DFT results

Ga2O3 in the amorphous state, O atom (neighbours Ga at 1.81 Å (which has 3 O), Ga at 1.89 Å (4 O), Ga at 1.97 Å (6 O); 2.83 Å from the defect) at an O vacancy (charge 0; the missing O was bonded to 3 Ga; nearest metals Ga at 1.3 Å, Ga at 1.8 Å, Ga at 1.9 Å, Ga at 3.2 Å and Ga at 3.4 Å) by r²SCAN with half a core hole (remark: such values missed their lab check; a learned potential made the glass; includes a lasting rearrangement of the glass) => shift of the onset of the O K-edge absorption (relative to the same atom without the defect) -0.13 eV, shift of the centroid of the O K-edge absorption (relative to the same atom without the defect) 0.15 eV
amorphous oxide with a metal composition of In:Ga:Zn = 3:1:2, O atom (neighbours Zn at 1.94 Å (which has 5 O), In at 2.12 Å (5 O), In at 2.31 Å (6 O), In at 2.33 Å (6 O)), quenched structure 1, no defects by r²SCAN (remark: not checked against measurements; a learned potential made the glass) => initial-state O 1s binding-energy shift (relative to its element's mean in the defect-free film) 0.28 eV
anatase TiO2 with scandium replacing 3 of the titanium atoms and 1 scandium interstitial in every 16 formula units, lowest-energy configuration found, zero stress, space group P1 by DD-PBE0 on r²SCAN+rVV10 geometries (remark: not checked against measurements) => calculated band gap 3.7 eV
pair of neutral Cd and Lu atoms in vacuum, lowest potential curve found, separated-atom asymptote set to zero by scalar-relativistic CCSD(T) (remark: not checked against measurements) => interaction energy (2.6 Å apart) 0.196 eV, interaction energy (2.8 Å apart) -0.155 eV
monoclinic CuAl (C2/m, #12), Mg atom occupying an Al lattice site, Al(4i) site with dNN = 2.43 Å (to Cu), cell angle β = 125° by RPBE + defect scattering theory (remark: not checked against measurements) => residual resistivity in the dilute limit (averaged over directions) 1.99 μΩ cm per at.%
(0001) surface of β-Si3N4 covered by 6.0 NH2 and 6.0 NH per nm², reaction N-InMe2* + NH3 → N-InMe(NH2)* + CH4 (co-reactant's ligand exchange; following N-H* + InMe3 → N-InMe2* + CH4; the grafted In is bonded to one N and two NH2 of the surface), in-plane supercell area 1.50 nm² by transition-state theory on r²SCAN+rVV10 (remark: this method missed its lab check on barriers) => log10 of the rate constant of crossing the barrier in s⁻¹ (from the adsorbed state, 300 °C) 2.2, log10 of the rate constant of crossing the barrier in s⁻¹ (from the adsorbed state, 400 °C) 3.7
low-density a-InGaZnO4 model with ρ = 4.75 g·cm⁻³, O atom (bonded to 1 In, 1 Ga and 1 Zn; 3.59 Å from the defect) at interstitial H (charge -1; as H on metal; nearest metals In at 1.9 Å, In at 2.1 Å, In at 2.8 Å, In at 2.8 Å and Zn at 2.9 Å) by HSE06 on r²SCAN geometries (remark: such values missed their lab check; a learned potential made the glass; the structure isn't a minimum in HSE06; usually not the lowest form at this charge) => quadrupole coupling C_Q of ¹⁷O 3.96 MHz
the aqueous cleavage of the Si-Si bond of Si(SiH3)2(OH)-SiH3 (a cluster model of silicon) by OH⁻, 1 further explicit water, etchant at 1 mol/L, associative path by ωB97M-V/SMD//B3LYP-D4 (remark: this method missed its lab check; with so few waters the separated reactants lie too high, so the etchant seems too reactive) => gas-phase electronic part of the Gibbs energy barrier at 25 °C 38.1 kJ/mol, continuum solvation part of the Gibbs energy barrier at 25 °C 10.5 kJ/mol, zero-point part of the Gibbs energy barrier at 25 °C -0.6 kJ/mol, thermal enthalpy part of the Gibbs energy barrier at 25 °C -4.3 kJ/mol, entropic (-TΔS) part of the Gibbs energy barrier at 25 °C 12.1 kJ/mol